Benchmark for NbBe12 (I4/mmm)

### Density
| source | value | notes |
|---|---|---|
| r²SCAN | 2.97 g/cm³ | calculated |
| GGA-PBE | 2.96 g/cm³ | calculated |
| expt. | 2.91 g/cm³ | polycrystal, pressed sample, 100% dense |

### Poisson's ratio
| source | value | notes |
|---|---|---|
| r²SCAN | 0.1 | calculated |
| expt. | 0.291 | D2b, highly anisotropic compound |

### Shear modulus
| source | value | notes |
|---|---|---|
| r²SCAN | 148 GPa | calculated |
| expt. | 85.8 GPa | D2b, highly anisotropic compound |

### Bulk modulus
| source | value | notes |
|---|---|---|
| r²SCAN | 137 GPa | calculated |
| expt. | 177 GPa | D2b |

### Lattice constant a
| source | value | notes |
|---|---|---|
| r²SCAN | 7.332 Å | calculated |
| expt. | 7.376 Å | ThMn12 type |

### Lattice constant c
| source | value | notes |
|---|---|---|
| r²SCAN | 4.186 Å | calculated |
| expt. | 4.258 Å | ThMn12 type |
| expt. | 4.247 Å | X-ray diffraction |

### Young's modulus
| source | value | notes |
|---|---|---|
| r²SCAN | 327 GPa | calculated |
| expt. | 220 GPa | D2b, highly anisotropic compound |

### Formation energy
| source | value | notes |
|---|---|---|
| r²SCAN | -0.161 eV/atom | calculated |
| the RPA on formation and cohesion (on r2SCAN's orbitals) | -0.15 eV/atom | calculated |
| the RPA on formation and cohesion (on PBE's orbitals) | -0.15 eV/atom | calculated |
| GGA-PBE | -0.147 eV/atom | calculated |
| expt. | -125.52 kJ/mol, or -0.10007 eV/atom | formation enthalpy, 298.15 K |
| expt. | -29.8 kcal/mol, or -0.0994 eV/atom | formation enthalpy, 298 K |

### Band gap
| source | value | notes |
|---|---|---|
| GGA-PBE | 0.00 eV | calculated |
| r²SCAN | 0.00 eV | calculated |
| expt. | 0 eV | metallic, no gap |